Computed values

## amorphous InGaZnO4, Zn atom (neighbours O at 1.86, 1.90 and 2.05 Å; nearest metal In at 2.95 Å; 1.92 Å from the defect) at an O vacancy (charge +1; the missing O was bonded to 1 In and 3 Zn; nearest metals Zn at 1.9 Å, Zn at 2.1 Å, In at 2.1 Å, Zn at 2.5 Å and Ga at 3.3 Å)
r²SCAN results
remark: a learned potential made the glass; it may ionize in a larger cell; this form is never the stable one in HSE06
atomic s spin population ρ$_{s}$ in the PAW sphere: 0.034 electrons
p-orbital spin population in the atom's PAW sphere: 0.031 electrons
local d spin magnetization in the PAW sphere: 0.006 electrons